First-principles data

trigonal YbGa2H2 (ytterbium gallium hydride) in P-3m1, No. 164 was studied in r2SCAN meta-GGA, where its PDOS(E_F) of ytterbium 5d orbitals per eV per atom of Yb equals 0.089, its PDOS(E_F) of ytterbium 4f orbitals per eV per atom of Yb equals 0.34, its PDOS(E_F) of gallium 4s orbitals per eV per atom of Ga equals 0.005, its PDOS(E_F) of gallium 4p orbitals per eV per atom of Ga equals 0.070 and its PDOS(E_F) of hydrogen 1s orbitals per eV per atom of H equals 0.011.